DFT results

[DFT (PBEsol)] cluster of 2 In atoms on the clean (100) surface of distorted cubic TaN, minimum-energy surface-parallel geometry (remark: a soft, vacancy-free slab, unlike the real crystal): minimum intra-cluster In-In bond length = 3.14 Å, minimum distance to surface N atoms = 2.37 Å, sum of the Bader charges of the cluster atoms = 0.08 e, cluster net spin magnetic moment from Hirshfeld analysis = 0.0 μB, energy to detach the cluster from the support with its shape held frozen (positive if bound) = 3.82 eV